Simulation summary

formula  symmetry  case  functional  remark  result
lanthanum gold germanide (LaAu$_2$Ge$_2$)  No. 139  Cd$_{Au}$ defect, site fraction 1/10  HSE06  -  DOS within ~0.4 eV of E$_F$ 0.205 states/eV per atom
magnesium indium nitride (Mg$_6$In$_2$N)  No. 123  -  GGA-PBEsol  -  DOS within ~0.4 eV of E$_F$ 0.336 states/eV per atom
Pt$_3$NiAl$_4$ intermetallic  No. 123  -  AM05  -  DOS within ~0.4 eV of E$_F$ 0.388 states/eV per atom
Ti$_5$Rh$_3$ intermetallic  No. 193  Zr$_{Ti}$ defect (8-fold site), site fraction 1/20  rev-vdW-DF2  -  DOS within ~0.4 eV of E$_F$ 1.197 states/eV per atom
MgTi$_2$Ni$_3$ intermetallic  No. 123  -  optB88-vdW  -  DOS within ~0.4 eV of E$_F$ 0.981 states/eV per atom
PtNi3  R-3m  -  r²SCAN  -  DOS within ~0.4 eV of E$_F$ 1.137 states/eV per atom; spin polarization near E$_F$ -72.10 %; polycrystalline shear modulus in the Voigt-Reuss-Hill approximation 91.90 GPa; E$_{VRH}$ 242.3 GPa; maximum local spin moment 0.892 μ_B; VRH Poisson's ratio 0.318
Ni$_4$GeSi  No. 99  Pt$_{Ni}$ defect (12-fold site), site fraction 1/16  SCAN+rVV10  -  DOS within ~0.4 eV of E$_F$ 0.299 states/eV per atom
Hf3ZrNb2N6  P-6m2  neutral Hf vacancy (site 1 of 2), 48-atom cell  optB88-vdW  -  DOS within ~0.4 eV of E$_F$ 0.276 states/eV per atom
scandium manganese germanide (ScMnGe)  No. 157  -  GGA-PBEsol  -  DOS within ~0.4 eV of E$_F$ 0.639 states/eV per atom; spin polarization near E$_F$ -24.35 %; maximum local spin moment 2.231 μ_B
ZrPd$_2$ intermetallic  No. 139  neutral Zr$_{Pd}$ defect, 27-atom supercell  HSE06  -  DOS within ~0.4 eV of E$_F$ 0.387 states/eV per atom
copper gallium tin oxide (CuGaSn$_3$O$_8$)  No. 8  neutral Vac$_{O}$ defect (site 6 of 6), 26-atom supercell  HSE06  -  DOS within ~0.4 eV of E$_F$ 0.002 states/eV per atom
calcium platinum phosphide (CaPtP)  No. 164  neutral Vac$_{P}$ defect, 54-atom supercell  HSEsol  -  DOS within ~0.4 eV of E$_F$ 0.436 states/eV per atom
strontium scandium antimonide (SrScSb)  No. 139  -  GGA-PBEsol  -  DOS within ~0.4 eV of E$_F$ 1.130 states/eV per atom
platinum palladium telluride (PtPd$_2$Te$_6$)  No. 164  I$_{Te}$ defect (site 2 of 3), site fraction 1/24  HSE06  -  DOS within ~0.4 eV of E$_F$ 0.376 states/eV per atom
CaCu$_4$In$_8$ intermetallic  No. 12  neutral Cu$_{In}$ defect (10-fold site), 26-atom supercell  HSE06  -  DOS within ~0.4 eV of E$_F$ 0.278 states/eV per atom
Ba6RhSb2  P31m  -  SOGGA  -  DOS within ~0.4 eV of E$_F$ 0.845 states/eV per atom
TiNb$_3$C$_2$N$_2$  No. 160  Se$_{C}$ defect (next to 3 Nb and 3 Ti), site fraction 1/8  GGA-PBEsol  -  DOS within ~0.4 eV of E$_F$ 0.392 states/eV per atom
Ca$_3$Cu$_4$Ga$_4$ intermetallic  No. 121  Cd$_{Ga}$ defect, site fraction 1/12  HSE06  -  DOS within ~0.4 eV of E$_F$ 0.380 states/eV per atom
MgYCu intermetallic  No. 57  In$_{Mg}$ defect, site fraction 1/8  HSE06  -  DOS within ~0.4 eV of E$_F$ 0.541 states/eV per atom
corundum-type Ti$_2$O$_3$  -  -  r²SCAN+SOC  doubtful: the average over energy may be far from the value at the Fermi level itself, and can even change the other way  DOS within ~0.4 eV of E$_F$ 0.534 states/eV per atom
Sc3CoAg2  Cmmm  -  HSE12s  -  DOS within ~0.4 eV of E$_F$ 0.562 states/eV per atom
Hf$_2$MoPt intermetallic  No. 123  -  optB88-vdW  -  DOS within ~0.4 eV of E$_F$ 0.644 states/eV per atom
B2 TiRu  No. 221  Na$_{Ti}$ defect, 6.25% Na substitution  r²SCAN  -  DOS within ~0.4 eV of E$_F$ 0.289 states/eV per atom
AlB2-type TaB$_2$  -  Y$_{Ta}$ defect, 12.5% Y substitution  r²SCAN  -  DOS within ~0.4 eV of E$_F$ 0.292 states/eV per atom
Cu$_2$GeTe$_3$  No. 36  -  r²SCAN+D3(BJ)  -  DOS within ~0.4 eV of E$_F$ 0.227 states/eV per atom
CoAg  R-3m  Ru substituting for Co, 1 in 16  r²SCAN  -  DOS within ~0.4 eV of E$_F$ 0.592 states/eV per atom; spin polarization near E$_F$ -56.23 %; total spin moment per cell 28.99 μ_B; maximum local spin moment 2.034 μ_B
Ba$_2$Zn$_7$Al intermetallic  No. 115  Au$_{Zn}$ defect (site 4 of 5), 14.3% Au substitution  WC  -  DOS within ~0.4 eV of E$_F$ 0.600 states/eV per atom
tin germanide (SnGe)  No. 8  As$_{Ge}$ defect (next to 2 Ge and 2 Sn), site fraction 1/18  GGA-PBEsol  -  DOS within ~0.4 eV of E$_F$ 0.153 states/eV per atom
TaWSSe3  P-6m2  neutral Se vacancy (site 3 of 3), 36-atom cell  r²SCAN+SOC  -  DOS within ~0.4 eV of E$_F$ 0.389 states/eV per atom
scandium zirconium tin nitride (Sc$_3$ZrSn$_2$N$_2$)  No. 156  -  r²SCAN  -  DOS within ~0.4 eV of E$_F$ 0.377 states/eV per atom
Ru$_2$CuZn$_9$ intermetallic  No. 123  -  GGA-PBEsol  -  DOS within ~0.4 eV of E$_F$ 0.411 states/eV per atom
TiW$_2$Mn intermetallic  No. 216  -  r²SCAN+rVV10  -  DOS within ~0.4 eV of E$_F$ 0.650 states/eV per atom